First-principles data

Q: What does DFT-PBEsol give for GaIn2P3(11-20) (P3m1) (8.1-Å-thick slab)?
A: The ionization potential (IP) is 5.29 eV.

Task: estimate the DFT-PBE result for the (11-20) surface of TiTaC2 (R-3m) (4.7 Å film).
Answer: E_vac − E_F 3.98 eV

Q: What does DFT-PBEsol give for PtCu5 (P-3m1)?
A: The cell volume per atom is 12.2 Å³/atom.

Q: What does PET-MAD-S 1.6 (machine-learned potential) give for Al5GaSb4As2 (Pm)?
A: The bulk elastic modulus is 55 GPa.

Q: What does HSE06@PBE give for an atomically thin sheet of NbBiSn2O6 (R3) (1-layer slab)?
A: The conduction band minimum below the vacuum level is 2.12 eV.

Q: What does HSEsol give for Cr2SbTe(11-20) (P-6m2) (6.0-Å-thick slab) (remark: doubtful: this k-mesh is coarse for a metal)?
A: The E_vac − E_F is 4.74 eV.

Q: What does PBE+D4 give for Ga4Se3S3 (P1)?
A: The effective mass of electrons is 0.17 m_0.

Task: estimate the HSE06@PBE result for a (010)-oriented slab of ZrO2 (about 10 Å thick, with selenium in place of the outermost oxygen).
Answer: ionization potential (IP) 6.97 eV